Simulation summary

[r²SCAN] Hf2InC MAX phase, wavelength: 633, thickness: 10: lowest plasma energy E_p over electric-field directions = 2.05 eV, reflectance at 633 nm = 50 %, LSPR quality factor −ε′/ε″ (λ = 633 nm) = 0.00, color coordinate L* = 75, a* = 0.00, color coordinate b* = 0.00